Computed values

* KClF$_6$ in R$\bar{3}$, +1.5% strain applied along the [11$\bar{2}$0] axis: r2SCAN+D3(BJ) energy relative to the unstrained cell 0.313 meV/atom, uniaxial stress, positive in tension 0.479 GPa
* ScAlPAs in R3m, -1% biaxial strain in the (11-20) plane: DFT (LDA) energy relative to the unstrained cell 1.573 meV/atom, mean in-plane stress, positive in tension -1.057 GPa
* CaSrNI in P$\bar{3}$m1, (0001) plane strained biaxially by -1.5%, remaining dimensions unchanged: AM05 energy relative to the unstrained cell 4.538 meV/atom, mean in-plane stress, positive in tension -2.067 GPa
* TaRu5Si4 in P4/mmm, -1.5% biaxial strain in the (110) plane: SevenNet-0 (machine-learned potential) energy relative to the unstrained cell 5.576 meV/atom, mean in-plane stress, positive in tension -4.597 GPa
* PdSb$_2$ in Pnnm, -1.2% strain applied along the [010] axis: PET-OMAD-S (machine-learned potential) energy relative to the unstrained cell 1.234 meV/atom, uniaxial stress, positive in tension -1.384 GPa
* In$_3$Ru in P4$_2$/mnm, +2% (110) biaxial strain: optPBE-vdW energy relative to the unstrained cell 8.249 meV/atom, mean in-plane stress, positive in tension 2.801 GPa
* GaIn$_2$P$_2$As in I$\bar{4}$m2, +1.5% (001) biaxial strain: DFT-PBEsol energy relative to the unstrained cell 3.062 meV/atom, mean in-plane stress, positive in tension 1.351 GPa
* PtHfS$_4$ in P$\bar{3}$m1, -2% (0001) biaxial strain: rVV10 energy relative to the unstrained cell 10.04 meV/atom, mean in-plane stress, positive in tension -3.846 GPa
* Sr$_2$GeO$_4$ in I4/mmm, +2% (001) biaxial strain: PET-MAD-S 1.6 (machine-learned potential) energy relative to the unstrained cell 6.608 meV/atom, mean in-plane stress, positive in tension 3.931 GPa
* cubic antiperovskite SnCa$_3$O, +2.25% (110) biaxial strain: r2SCAN+D3(BJ) energy relative to the unstrained cell 10.14 meV/atom, mean in-plane stress, positive in tension 3.157 GPa
* GaInBP$_3$ in P3m1, -1% (0001) biaxial strain: MACE-MPA-0 (machine-learned potential) energy relative to the unstrained cell 1.581 meV/atom, mean in-plane stress, positive in tension -1.300 GPa
* AlP in P4$_2$/mnm, +0.5% (100) biaxial strain: GFN1-xTB (tight binding) energy relative to the unstrained cell 0.336 meV/atom, mean in-plane stress, positive in tension 0.479 GPa